[HSE06-D3(BJ)//r²SCAN+rVV10] crystalline CaF2 (Fm-3m), etch reaction CaF2(s) + CH3COOH(g) → CaF(CH3COO)(g) + HF(g) (remark: only r2SCAN+rVV10 has a lab check's verdict): overall reaction energy per atom removed = 4.12 eV